Within transition-state theory on r2SCAN+rVV10 (no better than guessing on published processes), the initial uptake of (cyclopentadienyl)trimethoxohafnium after the inhibitor bis(dimethylamino)dimethylsilane (100 Pa; a full layer wherever it stays) on clean Ru(0001) vs. amorphous HfO$_{2}$ with 6.7 OH/nm² (precursor partial pressure 10 Pa) (remark: this method missed its lab check on sticking probabilities; first steps on ideal surfaces, not a film's selectivity; one patch of a glass that a learned potential made; this approach missed its lab check on selectivity; uptake on HfO2 is rough; uptake on Ru(0001) may be too high) is found to have a log10 of the uptake rate ratio of Ru(0001) to HfO$_{2}$ at 150 °C of -0.8, a log10 of the uptake rate ratio of Ru(0001) to HfO$_{2}$ at 250 °C of -0.4 and a log10 of the uptake rate ratio of Ru(0001) to HfO$_{2}$ at 350 °C of -0.2.